Computed values

[MACE-MPA-0 (machine-learned potential)] trigonal Hg3 Mg1 O2 S2 (P3m1, no. 156) (remark: doubtful: the cell and its end members may not have kept one structure): MgHg3O4–MgHg3S4 mixing energy (P3m1 endmembers as reference) = 67.54 meV per atom